{"formula": "Ag3PS3", "sg": "P21/c", "xc": "r2SCAN shifted to the HSE06 gap", "n (λ = 589 nm, E at 6° to a)": 2.89, "refractive index approximately perpendicular to (001) at a wavelength of 589 nm": 2.95, "RI at 589 nm (along b)": 3.04}
{"formula": "orthorhombic intermetallic Cu2Au5Al", "sg": "Pbam", "xc": "r2SCAN", "E_f [eV atom⁻¹]": -0.15}
{"formula": "monoclinic RbBa(NH2)3", "sg": "C2/c", "xc": "r2SCAN", "electron effective mass at 3° from the normal to the ab plane [m0]": 0.42, "me* (3° from [100]) [m0]": 0.48, "electron effective mass along the b axis [m0]": 0.53}
{"formula": "monoclinic Ca4HgCl8 (calcium mercury chloride)", "sg": "C2/m", "xc": "r2SCAN+rVV10", "number of electrons in occupied 5d states per Hg atom": 10, "centroid of the occupied Hg 5d PDOS (E_VBM = 0) [eV]": -3.96, "number of electrons in occupied 3p states per Cl atom": 5.8, "centroid of the occupied Cl 3p PDOS (E_VBM = 0) [eV]": -3.21}
{"formula": "hexagonal V4AuZnC2 (vanadium gold zinc carbide)", "sg": "P-6m2", "xc": "r2SCAN", "volume-normalised absorption cross-section of a small spherical particle in water over 400–700 nm [μm²/μm³]": 14, "volume-normalised absorption cross-section of a small spherical particle in water over 700–1350 nm [μm²/μm³]": 4.5}
{"formula": "monoclinic C8H8CuN2O6", "sg": "P2_1/c", "xc": "r2SCAN+rVV10", "elastic constant C44 [GPa]": 10.7, "elastic constant C55 [GPa]": 7.6, "elastic constant C66 [GPa]": 16.0, "elastic constant C15 [GPa]": -2.3, "elastic constant C25 [GPa]": 5.6, "elastic constant C35 [GPa]": -6.1}
{"formula": "trigonal TlPmGeCl6", "sg": "P-31c", "xc": "r2SCAN+rVV10", "volume per atom [Å3/atom]": 31.1}
{"formula": "trigonal Rb3ICl2", "sg": "P-3m1", "xc": "r2SCAN shifted to the HSE06 gap+SOC", "long-wavelength limit of the optical refractive index n∞": 1.62, "ε_inf": 2.61, "589 nm refractive index": 1.64, "optical birefringence (λ → ∞)": 0.007, "double refraction for 589 nm light": 0.008, "νd": 35}
{"formula": "tetragonal Ac2Fe3CoSi4 (actinium iron cobalt silicide)", "sg": "P-4m2", "xc": "r2SCAN", "Fermi-level density of states [per eV per atom]": 0.52}
{"formula": "Sr2PdAu3Sn4", "sg": "P-4m2", "xc": "r2SCAN", "calculated electronic band gap [eV]": 0.00}
{"formula": "LiTiO2", "sg": "Fddd", "xc": "r2SCAN+U", "average Li Bader charge [e]": 0.89, "average Ti Bader charge [e]": 2.02, "average O Bader charge [e]": -1.46}
{"formula": "rhombohedral intermetallic CoCu", "sg": "R-3m", "xc": "r2SCAN", "width of the energy range where the principal components of Re ε differ in sign [eV]": 0.00, "average imaginary part of the interband relative permittivity (800–2500 nm)": 36}